{"formula": "ScZrPdCu", "sg": "#216", "xc": "r2SCAN", "states at the Fermi level per eV per atom of its element (Sc 3d)": 0.82, "states at the Fermi level per eV per atom of its element (Zr 4d)": 1.45, "states at the Fermi level per eV per atom of its element (Pd 4d)": 0.23, "states at the Fermi level per eV per atom of its element (Cu 3d)": 0.13}
{"formula": "Y2MnCo", "sg": "#160", "xc": "r²SCAN+rVV10", "elastic constant (C11) [GPa]": 94.6, "elastic constant (C12) [GPa]": 56.8, "elastic constant (C13) [GPa]": 28.2, "elastic constant (C33) [GPa]": 81.9, "elastic constant (C44) [GPa]": 20.3, "elastic constant (C14) [GPa]": 6.5}
{"formula": "NiPd2Ge4", "sg": "#166", "xc": "r2SCAN", "resistivity times mean free path along worst axis [×10⁻¹⁶ Ω m²]": 22.5}
{"formula": "Y2AuAl8", "sg": "P4/mmm", "xc": "r2SCAN", "mean Bader charge (Y) [e]": 1.27, "mean Bader charge (Au) [e]": -3.83, "mean Bader charge (Al) [e]": 0.16}
{"formula": "PuIrSn", "sg": "#189", "xc": "r2SCAN", "formation energy [eV/atom]": -0.76}
{"formula": "KAs4O6(N3)", "sg": "#191", "xc": "r2SCAN", "electron mass (in the ab plane) [m_e]": 0.35, "electron mass (along c) [m_e]": 0.94}
{"formula": "SFMO", "sg": "#12", "xc": "r²SCAN+U", "magnetisation [T]": 0.38, "spin polarisation at Fermi level [%]": -100, "measured": "Sr2FeMoO6 (tetragonal double perovskite, I4/m): saturation magnetisation 0.339 T (low temperature)"}
{"formula": "Cu2NiSnO4", "sg": "#10", "xc": "r²SCAN+U", "elastic constant (C11) [GPa]": 201, "elastic constant (C12) [GPa]": 73.4, "elastic constant (C13) [GPa]": 106, "elastic constant (C22) [GPa]": 217, "elastic constant (C23) [GPa]": 110, "elastic constant (C33) [GPa]": 421}
{"formula": "Sc5Al2Sb", "sg": "I4/mcm", "xc": "r2SCAN", "bulk modulus [GPa]": 73}
{"formula": "La2PuTaN5", "sg": "#36", "xc": "r2SCAN", "theoretical least direct gap [eV]": 0.63, "theoretical band gap with spin-orbit coupling [eV]": 0.24}
{"formula": "Na2BaMnCl8", "sg": "#10", "xc": "r²SCAN+U+rVV10 shifted to the HSE06 gap", "theoretical onset above band gap [eV]": 0.01, "onset of direct absorption at 10 per μm [eV]": 2.20, "direct absorption at 589 nm [per μm]": 4.9, "efficiency of an ideal solar cell 0.5 μm thick by direct absorption [%]": 29.2}
{"formula": "ordered TlI0.4Cl0.6", "sg": "#12", "xc": "r²SCAN+rVV10", "energy above hull [meV/atom]": 41, "cohesive energy [eV/atom]": 2.84, "density [g/cm³]": 6.35, "formation energy with spin-orbit coupling [eV/atom]": -0.892}
{"formula": "Y2CuAl", "sg": "#38", "xc": "r2SCAN", "volume [Å³/atom]": 23.4}
{"formula": "SrRh2SiP", "sg": "I4mm", "xc": "r2SCAN", "theoretical band gap [eV]": 0.00}
{"formula": "RhAu5Zn8", "sg": "#82", "xc": "r2SCAN", "reflectance (450 nm) [%]": 73, "reflectance (550 nm) [%]": 76, "reflectance (633 nm) [%]": 77, "reflectance (650 nm) [%]": 76}
{"formula": "RbNa2PO4", "sg": "#121", "xc": "r2SCAN", "quadrupole coupling size (O) [MHz]": 5.10, "highest NQR line (O) [MHz]": 1.53}